[r2SCAN] AgZn2InO4 (I-42m): min. optical phonon freq. at Γ (imag. as negative) = 50.53 cm^-1
[GFN1-xTB (tight binding)] ordered In0.25Ga0.75P (R3m): min. optical phonon freq. at Γ (imag. as negative) = 46.25 cm^-1
[r2SCAN] LaPtSbO6 (P312): min. optical phonon freq. at Γ (imag. as negative) = 119.2 cm^-1, mean electronic dielectric constant ε∞ = 4.526, long-wavelength refractive index n∞ averaged over polarisation directions = 2.127, ne − no = -0.211
[HSE06+D3(BJ)] BiScO3 (R-3): min. optical phonon freq. at Γ (imag. as negative) = 111.1 cm^-1
[r2SCAN] Au3Ag2In (P-6m2): min. optical phonon freq. at Γ (imag. as negative) = 29.60 cm^-1
[MACE-MPA-0 (machine-learned potential)] Al2CO (I-42d): min. optical phonon freq. at Γ (imag. as negative) = 245.9 cm^-1
[SevenNet-l3i5 (machine-learned potential)] Sc2O2Se (P-3m1), -3% uniaxial strain along [0001]: min. optical phonon freq. at Γ (imag. as negative) = 126.7 cm^-1
[vdW-DF3-opt1] Sr2AuAs (R-3m): min. optical phonon freq. at Γ (imag. as negative) = 67.48 cm^-1
[r2SCAN] Li2BeSiTe4 (I-4), at 4 GPa: min. optical phonon freq. at Γ (imag. as negative) = 51.48 cm^-1, mean electronic dielectric constant ε∞ = 6.613, long-wavelength refractive index n∞ averaged over polarisation directions = 2.572, ne − no = 0.057
[PET-MAD-S 1.6 (machine-learned potential)] CaSiTeO6 (P312): min. optical phonon freq. at Γ (imag. as negative) = 195.9 cm^-1, direction-averaged lattice contribution to the thermal conductivity at 300 K = 13.83 W/m·K, in-plane (⊥ c) lattice thermal conductivity at 300 K = 17.49 W/m·K, lattice contribution to the c-axis thermal conductivity at 300 K = 6.504 W/m·K, mean phonon thermal conductivity κph at 300 K, excluding phonon-isotope scattering = 14.14 W/m·K
[PBEsol] PtAu (Pmma): min. optical phonon freq. at Γ (imag. as negative) = 21.32 cm^-1
[Stillinger-Weber (force field)] Hg2Zn2Se3Te (Cm): min. optical phonon freq. at Γ (imag. as negative) = 54.11 cm^-1
[PBEsol] ordered In0.25Al0.75Sb (Pmm2): min. optical phonon freq. at Γ (imag. as negative) = 43.56 cm^-1, direction-averaged lattice contribution to the thermal conductivity at 300 K = 15.25 W/m·K, mean phonon thermal conductivity κph at 300 K, excluding phonon-isotope scattering = 15.38 W/m·K
[SOGGA] CaLaAuZn (F-43m): min. optical phonon freq. at Γ (imag. as negative) = 62.72 cm^-1
[optB88-vdW] β-gallium monosulfide (P63/mmc), +2% [11-20] uniaxial strain: min. optical phonon freq. at Γ (imag. as negative) = 26.86 cm^-1
[EAM (force field)] titanium (P6/mmm): min. optical phonon freq. at Γ (imag. as negative) = -91.57 cm^-1
[rVV10] RbH2I (Pmmn): min. optical phonon freq. at Γ (imag. as negative) = -188.5 cm^-1
[PBEsol] ZnAl2Se4 (P-42m), +1.5% uniaxial strain along [110]: min. optical phonon freq. at Γ (imag. as negative) = 77.69 cm^-1, mean electronic dielectric constant ε∞ = 6.644, long-wavelength refractive index n∞ averaged over polarisation directions = 2.578
[PET-OMat-S (machine-learned potential)] SrMn2As2 (P-3m1), lattice fixed to that of SrMn2P2: min. optical phonon freq. at Γ (imag. as negative) = 124.4 cm^-1
[r2SCAN] Ba4N2HBr (R-3m): min. optical phonon freq. at Γ (imag. as negative) = 25.37 cm^-1, mean electronic dielectric constant ε∞ = 5.420, long-wavelength refractive index n∞ averaged over polarisation directions = 2.328
[r²SCAN+D3(BJ)] gold(II) fluoride (Cmce), -1% [001] uniaxial strain: min. optical phonon freq. at Γ (imag. as negative) = -124.7 cm^-1
[r2SCAN] Na2SnGeTe4 (Fmm2): min. optical phonon freq. at Γ (imag. as negative) = 24.46 cm^-1
[PET-OMat-S (machine-learned potential)] Ba3Ti2S6 (I4/mmm): min. optical phonon freq. at Γ (imag. as negative) = 46.28 cm^-1
[PBEsol] NbNi2Al (P63/mmc): min. optical phonon freq. at Γ (imag. as negative) = 118.5 cm^-1